Simulation summary

ScF3 (space group Pm-3m)
functional: BLYP
formation energy: -4.1 eV/atom
measured: formation enthalpy = -389.4 kcal/mol (298 K)

tetragonal SrC2 (space group I4/mmm)
functional: r2SCAN+rVV10
lattice constant a: 4.077 Å
lattice constant c: 6.788 Å
measured: a = 4.12, c = 6.72 Å (CaC2 type)